Task: estimate the HSE06 result for a vacant O site near the interface of SiO2 on both polar faces of Al0.25Ga0.75N (1.4 Å into the amorphous SiO2 from interface 1, the metal face, (0001), of Al0.25Ga0.75N against SiO2, at a site bonded to 1 Ga + 2 Si) (remark: one site in one model; shallow levels aren't counted; includes a wider rearrangement of the stack).
Answer: preferred charge state in the p-type limit (Fermi level at the Al0.25Ga0.75N VBM) 2 e and stable defect charge state at EF = EC of Al0.25Ga0.75N -2 e

Q: What does TASK give for interstitial hydrogen near the interfaces of Si3N4 with the two polar faces of Al0.25Ga0.75N (5.7 Å into the amorphous Si3N4 from interface 2, the N face, (000-1), of Al0.25Ga0.75N against Si3N4, bonded to 1 N at charge +1, bonded to 1 Si at charge -1) (remark: one site in one model; shallow levels aren't counted; the defect moves or rebonds away from this site; its depth differs with its charge)?
A: The preferred charge state in the p-type limit (Fermi level at the Al0.25Ga0.75N VBM) is 1 e and the stable defect charge state at EF = EC of Al0.25Ga0.75N is -1 e.